Calculated properties

Within PBEsol+D3, chalcopyrite AgGaTe2 is found to have a computed smallest direct gap of 0.392 eV. When it is measured, the band gap is 1.32 eV (chalcopyrite, 300 K).
Within PBEsol+D3, orthorhombic NaOH (space group Pbcm) is found to have a computed smallest direct gap of 3.518 eV.
Within GGA-PBE, wurtzite SiC (+1.5% isotropic strain within the (0001) plane) is found to have a computed smallest direct gap of 3.766 eV. Measurements on unstrained SiC (cubic, F-43m) find a smallest direct gap of 6.0 eV (300 K).
trigonal ZrHf2SSe5 (space group P3m1) (+0.5% uniaxial deformation along [0001]) was studied in HSE06@PBE, where its computed smallest direct gap equals 2.155 eV.
Within WC, orthorhombic Ba2ZrTiO6 (barium zirconium titanium oxide) (space group Pmm2) (+3% isotropic strain within the (001) plane) is found to have a computed smallest direct gap of 2.499 eV.
ZrSn4S10 (space group P-3m1) (+0.8% biaxial strain in the (0001) plane) was studied in HSE06@PBE, where its computed smallest direct gap equals 2.400 eV.
Na3As-type Na3Sb was studied in GGA-PBEsol, where its computed smallest direct gap equals 0.421 eV. In the lab, Na3Sb (P63/mmc) shows a band gap of 1.1 eV (hexagonal, Na3As type, n-type).
Within HSE06@PBE, rhombohedral CdGeO3 (space group R-3c) (+2% isotropic strain within the (0001) plane) is found to have a computed smallest direct gap of 2.355 eV.
Within GW (G0W0 from PBE), YInN2 (space group R-3m) (on the lattice of ScInN2) is found to have a computed smallest direct gap of 3.733 eV.
orthorhombic HfSi2O6 (space group C222) was studied in HSE, where its computed smallest direct gap equals 6.902 eV.
Within SCAN, orthorhombic Al8P3As5 (space group Amm2) is found to have a computed smallest direct gap of 1.738 eV.
Within HSEsol, orthorhombic SnHfSi2O8 (space group Cmmm) is found to have a computed smallest direct gap of 4.273 eV.